Calculations on the band of the antisymmetric Si-Cl stretch of Cl bonded to Si (2 modes per cell) at the reacting site after the step O-H* + Si2Cl6 → O-Si(SiCl3)Cl2* + HCl (SiCl3 = trichlorosilyl) on hydroxylated monoclinic HfO₂(1̄11) with terminal and bridging OH densities of 2.3 and 2.3 nm⁻² respectively (slab model with a cell area of 1.3 nm²) with r2SCAN+rVV10 (remark: the product may have lower forms) yield an average length of the stretching bonds of 2.051 angstrom and a k_∥ (Cartesian, interatomic, along the bond) of 14.5 eV/Å². With ωB97M-V//r2SCAN+rVV10, we obtain for the reaction Ga(CH3)3(g) + H* → Ga(CH3)2* + CH4(g) (exchange with a surface group; the two bonds swap partners) at a surface Ge atom on hydrogen-passivated germanium (111) surface (1.25 nm² simulation cell) (remark: not checked against measurements) a transition-state energy relative to the adsorbed state of 1.25 eV, a TS energy vs. separated reactants of 0.84 eV, a reverse barrier from the adsorbed products of 2.09 eV and an effective energy barrier including the desorption step (largest climb from any state to any later state) of 1.25 eV. With r2SCAN with semicore states, we obtain for an O atom (bonded to 3 In and 1 Ga at 2.13 to 2.26 Å) in a-In–Ga–Zn–O with cation ratio In:Ga:Zn = 3:2:1 (quenched structure 3, no defects) (remark: such values missed their lab check; a learned potential made the glass) a ¹⁷O NMR quadrupolar coupling parameter C_Q of 2.52 MHz. With r2SCAN+rVV10, we obtain for one rhenium atom on an unsupported 1T-phase PtS₂ monolayer with one sulfur vacancy on the upper side (remark: not checked against measurements; the saddle is unconfirmed; a trap on the path costs more to leave; from below, a trap on the path costs more to leave) a ΔE‡ for downward passage through the sheet, relative to the landing site on the upper face of 3.98 eV and a ΔE‡ for upward passage through the sheet, relative to the landing site on the lower face of 0.99 eV.